DFT results

* Sr2LaMg9 [R-3m]: r2SCAN meta-GGA width of hyperbolic range 0.00 eV, mean interband ε2 from 800 to 2500 nm 44
* Mg5Pd2Pt [Pbam]: r2SCAN meta-GGA width of hyperbolic range 0.00 eV, mean interband ε2 from 800 to 2500 nm 52
* Sc3ZrCu4 [P4/mmm]: r2SCAN meta-GGA width of hyperbolic range 0.00 eV, mean interband ε2 from 800 to 2500 nm 32
* Zr3IrCu2Al3 [P-62m]: r2SCAN meta-GGA width of hyperbolic range 0.00 eV, mean interband ε2 from 800 to 2500 nm 30